Computed values

(101) surface of α-cristobalite SiO2 with a single-silanol density of 4.9 nm⁻², O atom (in C4H10GaO3; bonded to O and Ga; accepting an H bond from O) of the adsorbed product of the step O-GaEt2* + O3 → O-GaEt(OOOEt)* (earlier: GaEt3 binds at O-H and loses Et as C2H6), at a coverage of 0.61/nm² by PBEsol ΔSCF on r2SCAN+rVV10 geometries (remark: not checked against measurements; the product may have lower forms) -> O 1s core-level shift (CLS) from O bonded to O in the free O3 molecule -4.06 eV
monoclinic HfO2 in P2_1/c, no. 14, Os_Hf, charge -3, spin 1/2, about C1 symmetry, nucleus: O with 1 Os at 1.97 Å and 2 Hf at 1.98 to 2.10 Å, 1.97 Å from the atom with the most spin by DD-PBE0 on HSE06 geometries (remark: this charge is never the stable one) -> ¹⁷O hyperfine coupling (Axx + Ayy + Azz)/3 -2.94 MHz, electron–nuclear dipolar coupling constant T for ¹⁷O (A∥ = A_iso + 2T) -10.4 MHz, e²qQ/h for ¹⁷O -2.28 MHz, spin density integrated over the atom's Voronoi cell 0.072 electrons
thermal ALD of Ru on Ru(0001) from Ru(Me-amd)2(CO)2, then N2H4, doses: 10 Pa for 2 s then 100 Pa for 10 s, with 5 s purges, Me-amd: N,N'-dimethylacetamidinate by a mean-field microkinetic model on RPBE//rev-vdW-DF2 (worse than guessing on published processes) (remark: this model missed its lab check; the precursor already loosens a ligand as it lands; the model has no sink for the precursor's carbon, so any that stays limits growth; no growth of Ru, with solid C favoured; that may be false, as this functional puts deposition too far uphill) -> net number of Ru atoms deposited per unit area per cycle at 200 °C 0.00 atoms/nm²
amorphous Si2N2O, reaction Si-N + H2S → Si-SH + H-N of one molecule with one Si-N bond, at one 1.69 Å bond picked as typical, with the attacked Si bonded to 3 N and 1 O, and the leaving N to 3 Si at angles of 121° and 139° to the bond by r2SCAN on r2SCAN+rVV10 geometries (remark: not checked against measurements; a learned potential made the glass; other bonds change too) -> energy of the molecular precursor state relative to the gas-phase molecule plus the empty glass 3.24 eV
diffusion of silicon along the Σ3 (112)[1-10] symmetrical tilt grain boundary in face-centered cubic rhodium by DFT (PBEsol) (remark: the same calculation in r2SCAN missed its lab check) -> relative energy of substitutional Si, referenced to the most stable Si state there 0.00 eV, relative stability of the Si_Rh–V_Rh pair (energy above the most stable Si state there) 1.43 eV, ΔE of the Si interstitial or interstitialcy vs. the most stable Si configuration there 0.54 eV
a Si vacancy with added H near the interface of Si3N4 on Si(001), 3.8 Å into the Si from interface 1 by HISS (remark: one site in one model; the defect moves or rebonds away from this site; includes a wider rearrangement of the stack; its rebonding leaves an atom further out short of a bond; a broken-symmetry spin state; not checked against measurements) -> energy released on binding a free H atom, with the defect in charge state -1 both before and after 2.36 eV
hexagonal La2O3 in P-3m1, no. 164, Si_La, charge 0, spin 1/2, about Cs symmetry, nucleus: Si with 4 O at 1.65 to 1.68 Å, part of the defect, 3.95 Å from the atom with the most spin by PBEsol on HSE06 geometries (remark: this charge is never the stable one; probably depends on the cell's size; the isotropic part lacks core polarization) -> ²⁹Si isotropic hyperfine coupling constant -16.3 MHz, anisotropic part b of the silicon-29 hyperfine interaction (where A∥ = a + 2b) -0.24 MHz
clean (10-10) surface of GaN, C atom (bonded to H, 2 C and Ru; C-C 1.42 to 1.52 Å, C-Ru 2.23 Å; one of 2 alike) of intact adsorbed RuCp2, at a coverage of 1.01/nm² by r2SCAN on r2SCAN+rVV10 geometries (remark: partly dissociated, with a bond stretched by over 18%) -> atoms-in-molecules (AIM) charge on C in the ground state -0.18 e, Bader charge of C with the core hole (hole charge included) -1.17 e, Bader electrons gained by the adsorbate upon core-hole creation (overestimates the charge transfer) 0.32
4H-CSi in P6_3mc, no. 186, Ag_Si, 4H polytype, charge +1, spin 1, on the hexagonal site of Si, about C1 symmetry, nucleus: C with 4 Si at 1.87 to 1.89 Å, 2.9 Å from the atom with the most spin by DD-PBE0 on HSE06 geometries -> isotropic ¹³C hyperfine coupling constant 7.04 MHz, ¹³C anisotropic hyperfine parameter b (A∥ = a + 2b) 2.45 MHz, spin density integrated over the atom's Voronoi cell 0.043 electrons
SiO2/4H-SiC(11-20) stack, O vacancy (charge 0; 2.0 Å into the amorphous SiO2 from the interface; nearest its centre are Si at 1.4 Å, Si at 1.6 Å and O at 2.1 Å) in a stack by PBEsol on HSE06 geometries (remark: atoms' shifts narrowly missed their lab check; one small model of the interface) -> defect-induced initial-state Si 2p core-level shift for one atom 1.4 Å from the defect center -0.29 eV, defect-induced initial-state Si 2p core-level shift for one atom 1.6 Å from the defect center -0.30 eV, defect-induced initial-state O 1s core-level shift for one atom 2.1 Å from the defect center 0.04 eV, defect-induced initial-state O 1s core-level shift for one atom 2.5 Å from the defect center -0.04 eV, defect-induced initial-state O 1s core-level shift for one atom 2.6 Å from the defect center -0.04 eV, defect-induced initial-state O 1s core-level shift for one atom 2.7 Å from the defect center -0.06 eV
rutile O2Ti in P4_2/mnm, no. 136, Mg_Ti, μ_tot(q = 0) = 0 μB, μ_tot(q = -1) = 1 μB, q = -1 in a metastable atomic configuration by DD-r2SCAN (remark: the same atoms are lower as another defect; one charge is never the lowest (negative U); depends on the cell's size; from an extrapolated curve; such values missed their lab check) -> relaxation energy in charge state -1, from the equilibrium geometry of charge state 0 0.81 eV, Huang-Rhys parameter for charge state -1, from the relaxed geometry of charge state 0 17
GaInO4Zn in P2/m, no. 10, (V_Zn–Ga_Zn) defect complex, cation-ordered structure, total magnetic moment 1 μB for q = 0 and 0 μB for q = -1 by HSE06 + one-dimensional multiphonon theory (remark: one charge is never the lowest (negative U); the carrier changes its orbital on the way; such values missed their lab check badly, and real capture can be far faster) -> electron capture cross section by direct multiphonon emission at room temperature for the defect in charge state 0 7.5e-18 cm², electron capture cross section by direct multiphonon emission at 150 K for the defect in charge state 0 1.2e-18 cm², electron capture cross section by direct multiphonon emission at 450 K for the defect in charge state 0 2.8e-17 cm², direct multiphonon rate coefficient for electron capture at room temperature into the defect with initial charge q = 0 1.7e-10 cm³/s, activation energy of the electron capture cross-section near 300 K, charge state 0 0.09 eV